[HSE06] MgCd₅Se₆ (R3), substitutional As impurity at the Se site (site 2 of 4), 1-in-12 replacement (remark: doubtful: it includes the strain energy of another functional's geometry): ΔE_sub = 2.53 eV
[r²SCAN+D3(BJ)] Ga₆AlP₂As₅ (Cm), substitutional Si impurity at the Ga site (site 6 of 6), 1-in-12 replacement (remark: doubtful): ΔE_sub = 1.70 eV
[r2SCAN] W₂NiB₂ (Immm): cell volume per atom = 10.2 A^3/atom
[PBEsol] Mg₂Cd₃Se₃Te₂ (Cm), neutral vacancy on the Te sublattice (next to 1 Cd and 3 Mg), supercell size: 30 atoms, reference: pure elements: E_form = 2.73 eV
[HSE06] Au₃Ag₂(110) surface (P4/m), 9.0 Å thin film: calculated energy band gap = 0.00 eV
[MACE-MPA-0 (machine-learned potential)] CoPt4Ni4 (I4/mmm): wavenumber of the lowest-lying optical phonon at the Brillouin zone centre (negative if imaginary) = 72.51 cm^-1
[r2SCAN] Hf₃TaRh₂(110) surface (P4/mmm), 6.9 Å thin film: DOS within ~0.2 eV of EF = 0.771 states/eV per atom
[r2SCAN] CoPd₂Ni₂ (I4/mmm), neutral vacancy on the Pd sublattice, calculated in a cell of 25 atoms: DOS within ~0.4 eV of EF = 1.005 states/eV per atom, spin polarization near EF = -71.08 %, net spin magnetisation per cell = 21.03 Bohr magnetons, largest local magnetic moment (spin contribution) = 2.193 Bohr magnetons